Calculated properties

compound & space group & case & functional & shear modulus of elasticity [GPa] & Young's modulus [GPa] & measured \\
\hline
SrCa$_3$Hf$_4$O$_{12}$ & Pm & - & r2SCAN & 99 & 249 & - \\
hexagonal GeSb4Te7 & P-3m1 & - & r²SCAN+rVV10 & 23 & 56 & - \\
Ba$_4$AsS$_2$ & Cmcm & spin polarisation off & r2SCAN & 16 & 41.3 & - \\
beta-Ge$_3$N$_4$ & P6$_3$/m & - & r2SCAN & 88 & 230 & Ge3N4 (γ, spinel, Fd-3m): shear modulus 141 GPa (nanoindentation) \\
BaMg$_2$Se$_3$ & Immm & - & r²SCAN+rVV10 & 28 & 71 & - \\
Sm$_3$Co$_2$Ge$_3$ & Cmcm & - & r2SCAN & 56 & 138 & - \\
Bi$_2$Si$_3$O$_9$ & P6$_3$/m & - & r2SCAN & 46 & 109 & - \\
Sr$_2$GaN & Cmcm & - & r2SCAN & 21 & 53 & - \\